Relaxed structures from a DFT study of Si on Sb's site at the Sb core of the 90° Shockley partial in GaSb (F-43m)

They can include metastable forms and reference structures, such as a clean host or a free molecule. Learned potentials proposed many of the starting structures, and made any amorphous part.

The defect in the dipole's cell (Ga288Sb287Si, charge -1), relaxed in r2SCAN:
576
Lattice="21.2393 -21.3152 0.0118 23.7565 21.3152 -0.032 0 0 17.3492" pbc="T T T"
Sb 22.118 -18.209 0.011
Ga 24.593 -17.31 0.01
Sb 24.489 -14.653 0.007
Sb 16.971 -14.642 0.009
Ga 19.481 -13.752 0.012
Ga 26.956 -13.717 0.001
Sb 11.881 -11.096 0.02
Sb 19.444 -11.089 0.009
Sb 26.924 -11.076 -0.002
Ga 21.954 -10.207 0.006
Sb 29.437 -7.561 -0.007
Sb 21.986 -7.546 0.007
Ga 24.495 -6.657 0.003
Ga 31.929 -6.692 0.001
Ga 9.302 -6.619 0.017
Ga 16.984 -6.644 0
Sb 9.211 -3.954 0.018
Sb 24.617 -3.996 0.003
Sb 32.023 -4.046 0.004
Ga 34.58 -3.346 0.007
Ga 4.142 -3.103 0.017
Ga 19.659 -3.107 0.001
Ga 27.13 -3.102 -0.007
Sb 20.013 -0.459 0.002
Ga 1.223 0.446 0.033
Sb 38.345 3.049 -0.003
Sb 22.855 3.103 -0.002
Sb 15.517 3.237 -0.002
Ga 25.38 4.009 -0.003
Ga 40.838 4.01 -0.014
Ga 17.994 4.06 0.001
Sb 33.097 6.603 0.024
Sb 18.063 6.693 0.004
Sb 25.499 6.666 -0.002
Ga 28.022 7.547 0.002
Ga 35.627 7.523 -0.007
Ga 20.549 7.568 -0.003
Sb 20.57 10.214 0.001
Sb 28.061 10.211 -0.001
Ga 15.601 11.082 0.016
Ga 23.057 11.109 -0.007
Ga 30.579 11.098 0.012
Sb 15.556 13.717 0.028
Sb 23.017 13.764 -0.011
Sb 30.554 13.768 -0.005
Ga 18.034 14.583 -0.011
Ga 25.508 14.655 -0.013
Sb 25.403 17.313 -0.02
Ga 20.369 18.173 -0.027
Sb 3.767 -0.447 0.098
Ga 8.599 0.431 0.077
Ga 33.077 3.908 0.068
Ga 14.95 0.677 0.341
Sb 34.984 -0.741 0.666
Ga 12.66 0.665 1.338
Sb 37.618 -0.672 1.907
Sb 13.228 -3.858 2.002
Sb 11.878 3.156 2.021
Sb 30.629 -11.096 2.143
Ga 13.174 -6.547 2.094
Ga 15.86 -3.043 2.142
Sb 31.11 -0.506 2.118
Ga 26.285 0.456 2.092
Ga 42.5 0.465 2.134
Ga 7.029 4.055 2.12
Ga 14.288 4.152 2.132
Ga 9.417 7.594 2.095
Sb 21.636 17.287 2.14
Ga 24.106 18.191 2.143
Sb 18.383 -18.197 2.175
Ga 20.873 -17.297 2.18
Sb 20.751 -14.643 2.176
Sb 28.19 -14.621 2.152
Ga 15.655 -13.798 2.178
Ga 23.244 -13.757 2.172
Sb 15.651 -11.108 2.171
Sb 23.203 -11.101 2.17
Ga 33.128 -10.276 2.157
Ga 10.622 -10.162 2.193
Ga 18.175 -10.208 2.18
Ga 25.693 -10.203 2.17
Sb 33.121 -7.653 2.157
Sb 25.721 -7.551 2.169
Sb 10.634 -7.464 2.18
Sb 18.213 -7.534 2.187
Ga 20.742 -6.658 2.178
Ga 28.217 -6.674 2.158
Sb 5.452 -3.968 2.195
Sb 20.869 -3.994 2.184
Sb 28.323 -4.018 2.157
Ga 37.997 -3.293 2.154
Ga 30.827 -3.167 2.165
Ga 23.398 -3.095 2.168
Ga 7.96 -3.02 2.231
Sb 16.414 -0.428 2.244
Sb 23.732 -0.445 2.152
Ga 18.906 0.449 2.203
Ga 5.08 0.457 2.249
Sb 4.594 3.1 2.168
Sb 19.148 3.105 2.172
Sb 26.638 3.104 2.153
Ga 36.932 3.85 2.159
Ga 21.645 4.001 2.17
Ga 29.211 3.963 2.159
Sb 29.296 6.64 2.162
Sb 36.884 6.563 2.153
Sb 21.761 6.657 2.166
Sb 14.351 6.762 2.167
Ga 31.841 7.503 2.206
Ga 16.843 7.576 2.171
Ga 24.26 7.562 2.167
Sb 16.846 10.209 2.179
Sb 24.302 10.221 2.165
Sb 31.867 10.2 2.179
Ga 19.326 11.092 2.17
Ga 26.806 11.116 2.165
Sb 19.283 13.735 2.164
Sb 26.784 13.779 2.16
Ga 21.755 14.635 2.159
Ga 29.292 14.683 2.167
Sb 23.765 20.851 2.156
Ga 35.6 -6.804 2.263
Sb 35.541 -4.177 2.323
Sb 34.291 2.989 2.283
Sb 7.673 -0.356 2.414
Ga 33.569 0.41 2.584
Sb 12.669 -0.377 3.87
Ga 12.079 -2.972 4.226
Sb 41.219 -0.469 4.242
Ga 29.881 0.44 4.239
Ga 38.64 0.439 4.187
Ga 10.672 4.109 4.22
Sb 10.656 6.737 4.249
Sb 22.125 -18.205 4.348
Sb 16.968 -14.655 4.341
Sb 24.481 -14.656 4.342
Ga 19.48 -13.763 4.342
Ga 26.959 -13.767 4.335
Sb 19.447 -11.101 4.341
Sb 26.909 -11.121 4.335
Ga 29.391 -10.251 4.318
Ga 14.393 -10.16 4.329
Ga 21.957 -10.216 4.339
Sb 21.992 -7.557 4.339
Sb 29.387 -7.62 4.328
Sb 14.411 -7.465 4.303
Ga 31.889 -6.851 4.328
Ga 24.497 -6.658 4.335
Sb 31.887 -4.234 4.328
Sb 24.62 -4.002 4.33
Ga 4.106 -3.118 4.349
Ga 19.625 -3.084 4.35
Ga 27.129 -3.112 4.322
Sb 27.391 -0.456 4.302
Ga 1.241 0.456 4.325
Sb 15.435 3.103 4.276
Sb 22.869 3.104 4.334
Sb 38.315 3.087 4.315
Sb 8.205 3.228 4.323
Ga 17.921 3.99 4.333
Ga 25.397 4.004 4.325
Ga 40.837 3.998 4.304
Sb 18.031 6.645 4.338
Sb 25.515 6.669 4.328
Ga 20.522 7.533 4.334
Ga 35.629 7.503 4.333
Ga 13.128 7.605 4.335
Ga 28.039 7.56 4.327
Sb 13.118 10.227 4.339
Sb 20.556 10.184 4.332
Sb 28.087 10.234 4.328
Ga 23.042 11.093 4.334
Ga 30.61 11.144 4.337
Sb 23.006 13.749 4.328
Sb 30.618 13.833 4.328
Ga 18.051 14.593 4.346
Ga 25.495 14.641 4.325
Sb 25.377 17.297 4.315
Ga 20.4 18.193 4.31
Ga 24.601 -17.306 4.35
Sb 11.881 -11.11 4.353
Ga 16.958 -6.607 4.353
Ga 9.386 -6.498 4.358
Sb 39.208 -4.076 4.356
Sb 17.049 -3.934 4.363
Sb 9.411 -3.787 4.359
Sb 3.752 -0.458 4.35
Sb 19.992 -0.437 4.424
Ga 15.154 0.432 4.391
Ga 22.544 0.453 4.36
Sb 30.438 3.057 4.356
Sb 33.093 6.583 4.403
Ga 15.619 11.04 4.365
Sb 15.598 13.664 4.403
Ga 34.303 -3.299 4.517
Ga 33.063 3.882 4.459
Ga 8.788 0.661 4.689
Sb 33.809 -0.705 5.056
Ga 11.071 0.652 5.693
Sb 31.16 -0.674 6.26
Sb 37.665 -0.512 6.43
Ga 42.484 0.45 6.416
Sb 11.818 3.141 6.369
Ga 9.428 7.576 6.439
Sb 18.356 -18.208 6.511
Ga 20.854 -17.311 6.515
Sb 20.738 -14.653 6.516
Sb 28.188 -14.613 6.52
Ga 23.235 -13.769 6.514
Ga 15.703 -13.746 6.509
Sb 15.674 -11.074 6.493
Sb 23.191 -11.112 6.512
Sb 30.633 -11.103 6.485
Ga 10.623 -10.17 6.522
Ga 18.196 -10.197 6.507
Ga 25.681 -10.22 6.502
Ga 33.12 -10.248 6.521
Sb 25.702 -7.571 6.506
Sb 33.11 -7.624 6.531
Sb 10.633 -7.472 6.522
Sb 18.232 -7.534 6.503
Ga 20.758 -6.657 6.506
Ga 28.197 -6.712 6.501
Ga 13.169 -6.552 6.493
Sb 28.262 -4.069 6.504
Sb 5.423 -4.003 6.509
Sb 20.886 -3.999 6.502
Sb 13.217 -3.86 6.482
Ga 30.754 -3.276 6.48
Ga 37.96 -3.179 6.508
Ga 23.417 -3.102 6.503
Ga 7.918 -3.049 6.506
Sb 23.759 -0.453 6.516
Ga 26.269 0.473 6.495
Sb 4.594 3.113 6.509
Sb 19.123 3.097 6.508
Sb 26.62 3.118 6.504
Ga 14.303 4.008 6.462
Ga 21.636 3.988 6.499
Ga 29.173 4 6.496
Ga 37.039 3.981 6.524
Ga 7.04 4.067 6.519
Sb 21.754 6.649 6.502
Sb 14.328 6.657 6.483
Sb 29.282 6.665 6.505
Sb 36.95 6.651 6.501
Ga 16.815 7.53 6.511
Ga 24.258 7.546 6.497
Ga 31.821 7.538 6.54
Sb 16.839 10.17 6.533
Sb 24.298 10.206 6.499
Sb 31.86 10.221 6.514
Ga 19.323 11.058 6.503
Ga 26.803 11.096 6.497
Sb 19.295 13.702 6.5
Sb 26.771 13.758 6.492
Ga 21.758 14.64 6.496
Ga 29.276 14.653 6.491
Sb 21.649 17.299 6.487
Ga 24.119 18.203 6.486
Sb 23.795 20.866 6.462
Ga 35.599 -6.802 6.582
Sb 35.561 -4.172 6.647
Ga 15.812 -3.003 6.555
Sb 7.333 -0.433 6.612
Ga 4.851 0.45 6.557
Ga 18.677 0.455 6.582
Sb 34.52 3.051 6.635
Sb 16.073 -0.343 6.739
Ga 35.237 0.475 6.947
Sb 11.071 -0.41 8.202
Ga 30.152 0.441 8.549
Sb 14.445 -7.515 8.639
Ga 11.71 -3.003 8.552
Sb 27.562 -0.459 8.598
Sb 41.381 -0.472 8.624
Ga 38.896 0.426 8.554
Sb 30.476 3.086 8.638
Ga 10.686 4.089 8.557
Sb 10.648 6.715 8.607
Ga 13.132 7.561 8.649
Sb 22.116 -18.209 8.686
Ga 24.592 -17.31 8.685
Sb 24.488 -14.653 8.682
Sb 16.972 -14.641 8.684
Ga 19.482 -13.751 8.687
Ga 26.955 -13.719 8.676
Sb 11.881 -11.098 8.695
Sb 19.445 -11.088 8.684
Sb 26.922 -11.077 8.674
Ga 14.405 -10.194 8.667
Ga 21.955 -10.206 8.681
Ga 29.415 -10.208 8.655
Sb 29.432 -7.563 8.671
Sb 21.988 -7.545 8.682
Ga 24.497 -6.656 8.678
Ga 31.927 -6.704 8.699
Ga 9.301 -6.62 8.691
Ga 16.985 -6.645 8.674
Sb 31.973 -4.053 8.695
Sb 39.2 -4.105 8.658
Sb 9.21 -3.955 8.692
Sb 17.107 -3.983 8.668
Sb 24.622 -3.995 8.679
Ga 4.139 -3.103 8.693
Ga 19.66 -3.106 8.674
Ga 27.138 -3.102 8.676
Sb 20.013 -0.458 8.676
Ga 1.221 0.446 8.709
Ga 22.528 0.456 8.659
Sb 8.268 3.109 8.658
Sb 22.855 3.103 8.672
Sb 38.346 3.056 8.68
Sb 15.516 3.237 8.674
Ga 33.079 3.899 8.749
Ga 25.38 4.009 8.671
Ga 40.842 4.013 8.664
Ga 17.994 4.062 8.677
Sb 33.099 6.597 8.698
Sb 18.062 6.696 8.684
Sb 25.499 6.666 8.673
Ga 28.022 7.546 8.676
Ga 35.628 7.519 8.669
Ga 20.548 7.567 8.673
Sb 13.124 10.187 8.66
Sb 20.571 10.212 8.678
Sb 28.061 10.21 8.672
Ga 15.608 11.054 8.703
Ga 23.057 11.109 8.668
Ga 30.579 11.097 8.685
Sb 15.579 13.687 8.749
Sb 23.018 13.764 8.666
Sb 30.553 13.767 8.669
Ga 18.051 14.571 8.66
Ga 25.509 14.656 8.663
Sb 25.4 17.313 8.657
Ga 20.394 18.176 8.66
Sb 3.766 -0.448 8.774
Ga 8.598 0.43 8.752
Ga 34.477 -3.276 8.885
Ga 14.948 0.678 9.016
Sb 34.988 -0.69 9.376
Ga 12.659 0.665 10.013
Sb 37.627 -0.675 10.593
Sb 13.229 -3.858 10.676
Sb 11.878 3.156 10.697
Sb 28.191 -14.621 10.827
Ga 23.244 -13.756 10.848
Sb 15.651 -11.108 10.846
Sb 23.203 -11.101 10.845
Sb 30.63 -11.095 10.82
Ga 33.129 -10.274 10.837
Ga 25.693 -10.203 10.847
Sb 25.72 -7.551 10.845
Ga 28.217 -6.674 10.84
Ga 13.174 -6.547 10.768
Sb 28.324 -4.019 10.845
Ga 23.399 -3.095 10.843
Ga 15.86 -3.043 10.816
Sb 31.118 -0.505 10.803
Sb 23.733 -0.445 10.826
Ga 26.287 0.456 10.769
Ga 42.501 0.465 10.817
Sb 4.594 3.101 10.843
Sb 19.148 3.105 10.847
Sb 26.639 3.104 10.827
Ga 36.931 3.851 10.845
Ga 21.645 4.002 10.844
Ga 29.211 3.963 10.837
Ga 7.03 4.056 10.795
Ga 14.288 4.152 10.808
Sb 29.296 6.64 10.836
Sb 36.884 6.564 10.831
Sb 21.761 6.657 10.842
Sb 14.351 6.762 10.844
Ga 9.418 7.595 10.771
Ga 24.26 7.562 10.841
Sb 24.302 10.221 10.84
Ga 19.326 11.092 10.847
Ga 26.806 11.116 10.839
Sb 19.283 13.735 10.849
Sb 26.784 13.779 10.835
Ga 21.755 14.635 10.836
Ga 29.292 14.683 10.841
Sb 21.636 17.287 10.833
Ga 24.106 18.191 10.825
Sb 23.766 20.851 10.834
Sb 18.383 -18.196 10.853
Ga 20.873 -17.296 10.856
Sb 20.751 -14.643 10.851
Ga 15.655 -13.797 10.854
Ga 10.622 -10.162 10.867
Ga 18.176 -10.208 10.855
Sb 33.121 -7.651 10.852
Sb 10.634 -7.463 10.854
Sb 18.213 -7.534 10.861
Ga 20.742 -6.658 10.852
Sb 5.452 -3.968 10.869
Sb 20.869 -3.994 10.858
Ga 37.993 -3.298 10.855
Ga 30.827 -3.164 10.883
Ga 7.96 -3.02 10.905
Sb 16.413 -0.428 10.917
Ga 18.906 0.449 10.877
Ga 5.08 0.457 10.924
Ga 31.841 7.504 10.879
Ga 16.843 7.577 10.854
Sb 16.846 10.211 10.876
Sb 31.867 10.2 10.852
Ga 35.6 -6.8 10.965
Sb 34.29 2.992 10.972
Sb 35.541 -4.175 11.1
Sb 7.673 -0.356 11.089
Ga 33.568 0.415 11.32
Sb 12.669 -0.377 12.545
Ga 12.079 -2.972 12.9
Sb 41.212 -0.469 12.92
Ga 29.884 0.439 12.922
Ga 38.629 0.431 12.891
Ga 10.673 4.112 12.896
Sb 10.657 6.741 12.924
Sb 22.127 -18.204 13.023
Ga 24.602 -17.305 13.025
Sb 16.967 -14.656 13.017
Sb 24.482 -14.656 13.017
Ga 19.479 -13.764 13.017
Ga 26.96 -13.765 13.011
Sb 11.881 -11.106 13.028
Sb 19.447 -11.102 13.016
Sb 26.911 -11.12 13.01
Ga 14.394 -10.158 13.003
Ga 21.956 -10.217 13.014
Ga 29.393 -10.247 12.996
Sb 21.991 -7.557 13.013
Sb 29.39 -7.617 13.006
Sb 14.411 -7.463 12.977
Ga 31.889 -6.837 13.027
Ga 24.494 -6.658 13.011
Ga 16.959 -6.606 13.027
Ga 9.386 -6.497 13.032
Sb 31.936 -4.224 13.021
Sb 24.615 -4.002 13.006
Sb 17.049 -3.934 13.037
Sb 9.412 -3.786 13.033
Ga 4.108 -3.117 13.025
Ga 19.624 -3.084 13.023
Ga 27.123 -3.112 13.004
Sb 3.753 -0.457 13.026
Sb 27.392 -0.457 12.979
Ga 1.243 0.456 13.002
Ga 22.544 0.453 13.034
Sb 15.436 3.103 12.951
Sb 22.869 3.104 13.008
Sb 30.439 3.059 13.033
Sb 38.313 3.082 12.997
Sb 8.206 3.23 12.998
Ga 17.922 3.989 13.009
Ga 25.397 4.005 12.999
Ga 40.834 3.997 12.982
Sb 18.033 6.643 13.017
Sb 25.515 6.67 13.002
Ga 20.522 7.536 13.009
Ga 35.628 7.507 13.009
Ga 13.129 7.611 13.011
Ga 28.039 7.561 13.001
Sb 13.12 10.232 13.018
Sb 20.556 10.187 13.01
Sb 28.087 10.235 13.001
Ga 23.041 11.093 13.009
Ga 30.61 11.145 13.011
Sb 23.005 13.749 13.006
Sb 30.619 13.834 13.002
Ga 18.034 14.606 13.019
Ga 25.495 14.64 13.001
Sb 25.38 17.296 12.993
Ga 20.378 18.192 12.998
Sb 39.183 -4.067 13.07
Sb 19.992 -0.438 13.097
Ga 15.155 0.432 13.066
Ga 33.061 3.895 13.142
Sb 33.091 6.592 13.079
Ga 15.612 11.072 13.054
Sb 15.577 13.697 13.126
Ga 34.383 -3.38 13.403
Ga 8.789 0.663 13.364
Sb 33.815 -0.746 13.767
Ga 11.071 0.654 14.367
Sb 31.156 -0.688 14.939
Sb 11.819 3.143 15.044
Sb 37.635 -0.553 15.106
Ga 42.482 0.448 15.092
Ga 14.304 4.009 15.136
Ga 9.434 7.589 15.114
Sb 23.794 20.866 15.137
Sb 18.357 -18.21 15.186
Ga 20.854 -17.311 15.19
Sb 20.738 -14.654 15.191
Sb 28.193 -14.607 15.194
Ga 23.234 -13.769 15.188
Ga 15.702 -13.744 15.184
Sb 15.675 -11.072 15.168
Sb 23.19 -11.113 15.186
Sb 30.645 -11.088 15.16
Ga 10.623 -10.167 15.197
Ga 18.196 -10.197 15.182
Ga 25.68 -10.221 15.176
Ga 33.132 -10.216 15.196
Sb 25.699 -7.572 15.181
Sb 33.16 -7.591 15.204
Sb 10.633 -7.47 15.197
Sb 18.231 -7.534 15.177
Ga 20.756 -6.657 15.18
Ga 28.193 -6.713 15.176
Ga 13.169 -6.551 15.167
Sb 28.262 -4.071 15.179
Sb 5.426 -4.002 15.183
Sb 20.883 -3.999 15.176
Sb 13.217 -3.86 15.156
Ga 30.757 -3.295 15.161
Ga 37.768 -3.259 15.181
Ga 23.412 -3.102 15.177
Ga 7.92 -3.048 15.181
Ga 15.812 -3.003 15.23
Sb 23.757 -0.453 15.19
Ga 4.853 0.453 15.232
Ga 26.267 0.474 15.169
Sb 4.596 3.116 15.184
Sb 19.124 3.094 15.182
Sb 26.62 3.119 15.178
Ga 21.636 3.988 15.173
Ga 29.172 4.002 15.171
Ga 37.035 3.987 15.199
Ga 7.043 4.072 15.194
Sb 21.756 6.649 15.177
Sb 14.329 6.658 15.158
Sb 29.281 6.667 15.18
Sb 36.95 6.657 15.176
Ga 16.814 7.536 15.185
Ga 24.259 7.546 15.172
Ga 31.818 7.544 15.215
Sb 16.837 10.176 15.208
Sb 24.298 10.206 15.173
Sb 31.859 10.226 15.189
Ga 19.32 11.069 15.178
Ga 26.803 11.096 15.171
Sb 19.284 13.711 15.175
Sb 26.772 13.758 15.167
Ga 21.749 14.64 15.171
Ga 29.277 14.653 15.165
Sb 21.647 17.298 15.162
Ga 24.117 18.203 15.161
Ga 35.596 -6.56 15.259
Si 35.578 -4.159 15.321
Sb 7.334 -0.432 15.287
Ga 18.678 0.453 15.257
Sb 34.518 3.062 15.309
Sb 16.073 -0.344 15.413
Ga 35.231 0.49 15.624
Sb 11.071 -0.409 16.876
Ga 11.71 -3.002 17.227
Ga 30.148 0.441 17.212
Ga 38.884 0.414 17.206
Ga 10.686 4.092 17.231
Ga 14.405 -10.193 17.342
Ga 29.416 -10.203 17.327
Sb 14.445 -7.515 17.314
Sb 39.171 -4.097 17.293
Sb 17.107 -3.983 17.344
Sb 27.558 -0.459 17.271
Sb 41.373 -0.474 17.295
Ga 22.528 0.455 17.334
Sb 8.269 3.11 17.332
Sb 30.475 3.087 17.31
Sb 10.649 6.718 17.281
Ga 13.132 7.566 17.321
Sb 13.126 10.191 17.33
